Simulation summary

At the DFT-HSE06 level, a cobalt substitutional on zirconium (Co_Zr) in ZrS3 (P2_1/m) (1 in 8) (remark: doubtful: it includes the strain energy of another functional's geometry) shows a substitution energy of 5.85 eV.
At the r²SCAN+D3(BJ) level, W3MoC2 (P2/m) shows a density of states within about 0.4 eV of the Fermi level of 0.488 states/eV per atom.
At the DFT-r2SCAN level, RuCrNbTa (P4mm) shows a volume of 15.2 Å³/atom.
At the r²SCAN+D3(BJ) level, a 2D sheet of TiZr3Se2Te6 (P2/m) (1 layer) shows a work function of 4.99 eV.
At the DFT-HSE06 level, AgYS2(100) surface (P2/m) (19.4 Å film) shows an ionization energy of 5.48 eV.
At the DFT-r2SCAN level, In5PtY3(10-10) surface (P-62m) (6.4 Å film) shows a work function of 3.75 eV.
At the TM level, a neutral iodine interstitial (I_i) in PbCa2I6 (P-31m) (27-atom cell) shows a calculated widest gap near the Fermi level of 1.717 eV and a calculated gap between filled and empty levels of 0.000 eV.
At the DFT-PBEsol level, a molybdenum substitutional on tungsten (Mo_W) in Co2FeW (P4/mmm) (1 in 8) shows a substitution energy of 0.16 eV.
At the r²SCAN0 level, WO3 (Pm-3m) shows a calculated widest gap near the Fermi level of 2.601 eV and a calculated gap between filled and empty levels of 2.601 eV. When WO3 (P21/c) is measured, the band gap is 2.7 eV (indirect).
According to r²SCAN+D4, a neutral aluminum-on-indium antisite defect (Al_In) (site 3 of 3) in AlIn5P6 (Pmm2) (24-atom cell, from the pure elements) (remark: doubtful: it includes the strain energy of another functional's geometry) has a formation energy of -0.56 eV.
At the DFT-r2SCAN level, Pd3Se4 (C2/m) shows a shortest distance between two atoms of 2.530 Å.
According to DFT-HSE06, a chromium substitutional on manganese (Cr_Mn) in CoMnB2 (Pmc2_1) (25% Cr) (remark: doubtful: the cell isn't fully relaxed) has a density of states within about 0.4 eV of the Fermi level of 0.185 states/eV per atom, a spin polarisation near the Fermi level of 17.89 %, a net spin moment of the cell of 18.31 μB and a largest spin moment on one atom of 3.427 μB.
At the DFT-PBEsol level, Sn2Pb5S7(010) surface (P-1) (13.0 Å film) shows an electron affinity of 3.60 eV.
According to DFT-PBEsol, BiCoZr3(100) surface (P2_1/m) (13.5 Å film) has a work function of 3.72 eV.
At the DFT-r2SCAN level, NiFe3(0001) surface (R-3m) (5.7 Å film) shows a surface energy of 2.64 J/m2.
At the DFT-r2SCAN level, a neutral gold-site vacancy (V_Au) in Cu2AgAu2Pd2 (C2/m) (28-atom cell) shows a mean outward shift of the defect site's first shell of neighbours of -0.062 Å and a largest shift of a host atom of 0.250 Å.
At the DFT-r2SCAN level, a molybdenum substitutional on gallium (Mo_Ga) in Ga2S2Te (I4_1md) (1 in 16) (remark: doubtful: the run may have ended in a false, metastable or unconverged electronic or spin state) shows a net spin moment of the cell of 1 μB and a largest spin moment on one atom of 0.672 μB.
At the r²SCAN+SOC level, CaHSBr(11-20) surface (P6_3mc) (6.5 Å film) shows a calculated band gap of 4.44 eV.
At the r²SCAN+SOC level, Ta2Se3(110) surface (P2_1/m) (8.9 Å film) (remark: doubtful: it includes the strain energy of another functional's geometry) shows a surface energy of 1.18 J/m2.
According to optPBE-vdW, SnHf4C2Se(11-20) surface (P-6m2) (5.0 Å film) has a density of states within about 0.2 eV of the Fermi level of 0.659 states/eV per atom.
According to DFT-HSE06, a (001) slab of Cu3NiPt2 (about 11 Å thick (on the ordered crystal's own axes), with Ru for the outermost Cu) has a calculated band gap of 0.00 eV.
At the vdW-DF-C09 level, a lithium substitutional on magnesium (Li_Mg) in MgTe2 (Pnnm) (1 in 16) shows a calculated widest gap near the Fermi level of 0.626 eV and a calculated gap between filled and empty levels of 0.000 eV.
According to WC, Au6Ni2PdAgSr2 (C2) (remark: doubtful) has a density of states within about 0.4 eV of the Fermi level of 0.514 states/eV per atom.
According to DFT-HSE06, In2ScAg2Pd (I4/mmm) has a density of states within about 0.4 eV of the Fermi level of 0.217 states/eV per atom.